Simulation summary

- thermal ALD of Ru on Ru(0001) from Ru(C6H6)(tmm), then CH3CH2I, then H2, doses: 10 Pa for 2 s then 100 Pa for 10 s then 100 Pa for 10 s, with 5 s purges, tmm: trimethylenemethane: a mean-field microkinetic model on optB88-vdW//rev-vdW-DF2 (worse than guessing on published processes) (remark: this model missed its lab check; the model has no sink for the precursor's carbon, so any that stays limits growth; no growth of Ru, with solid C favoured; that may be false, as this functional puts deposition too far uphill; not yet steady; a gap in growth may be false, as a full layer can jam in the model) net Ru growth per cycle (200 °C) 0.011 atoms/nm²